Computed values

When davemaoite (calcium metasilicate) (Pm$\bar{3}$m) is calculated with HSE06, the total magnetic moment per atom is 0.00 μB per atom. We ran r²SCAN on the (112) surface of SrZnIn3 (I4mm) and found that its r²SCAN adsorption energy E$_{ads}$ of molecularly adsorbed CH$_4$ is -0.17 eV. We ran r2SCAN+rVV10 on Hf$_2$MgN$_3$ (Pnma) and found that its total magnetic moment per atom is 0.00 μB per atom. When MgSb2O6 (P-31m) is calculated with r²SCAN, the total magnetic moment per atom is 0.00 μB per atom. When HfO$_5$Te (C2/c) is calculated with the study of doping limits (r2SCAN, against HSE06's band edges), the n-type doping limit below the CBM is 1.03 eV and the Fermi-level limit for hole doping, measured upward from the top of the valence band is 0.72 eV. We ran HSE06 on La3AlTe6 (Cmc21) and found that its cell volume per atom is 36.1 A^3/atom. When the Co interstitial in AsCd$_2$Sb$_3$Sn$_2$ (C2) is calculated with the study of a defect (r2SCAN+rVV10, against HSE06's band edges), the defect formation energy (DFE) with E$_F$ at the center of the band gap, under defect-favoring growth conditions is 2.00 eV and the formation energy of the interstitial with the Fermi level at midgap, referenced to the pure element is 1.54 eV. We ran the study of a defect in DD-RSH-CAM (with r2SCAN's lattice and size correction) on Y on In's site in Y3InO6 (R-3) and found that its DD-RSH-CAM donor ionization energy is 5.43 eV. When GeTe$_3$Y (P2$_1$/m) is calculated with r2SCAN+rVV10, the cell volume per atom is 32.0 A^3/atom. When the (201) facet of N$_5$TiZr$_4$ (C2/m) is calculated with r²SCAN, the surface formation energy is 1.84 J/m^2. When the (11-21) surface of Sc3Au2Hg3 (P-62m) is calculated with r²SCAN, the surface formation energy is 1.04 J/m^2. When CdTe$_5$Zn$_4$ (I$\bar{4}$) is calculated with r2SCAN+rVV10, the density ρ is 5.74 g/cm3, the energy relative to competing phases is 4 meV per atom and the E$_{coh}$ is 2.58 eV per atom. When PtTe$_5$ (P2/m) is calculated with r²SCAN, the cell volume per atom is 30.1 A^3/atom. We ran r2SCAN+rVV10 on CaCd4Te5 (P3m1) and found that its total magnetic moment per atom is 0.00 μB per atom. When CdInSbTe (R3m) is calculated with DD-r2SCANH with spin-orbit coupling, the difference between the lowest direct and fundamental band gaps (E$_{dir}$ − E$_g$) in DD-r2SCANH is 0.00 eV. We ran revTPSS on Cu$_8$HfMg$_3$ (P3m1) and found that its density ρ is 7.55 g/cm3 and its total density of states (TDOS) at E$_F$ is 0.53 per eV per atom.